Computed values

crystal & space group & system & functional & result \\
\hline
BCAO(0001) slab & #148 & top layer half a layer of Ba, then O, from the bulk band edges & r²SCAN+U & CBM depth below vacuum 1.61 eV \\
perovskite BaZrS3 & Pnma & N on S's site, site 4c at 0.5 0.25 0.56 & r²SCAN+rVV10 with HSE06 band edges & zero-phonon energy for electron capture at a centre of charge 0 1.12 eV; d_FC (electron capture, initial charge state 0) 0.45 eV; mean energy of the phonons coupled to electron capture by a center of charge 0 27 meV; Huang–Rhys factor (lower bound) for electron capture in the 0 charge state 16.6; classical activation energy for non-radiative electron capture by a centre of charge 0 0.24 eV; emission maximum assuming radiative electron capture by a center of charge 0 0.66 eV \\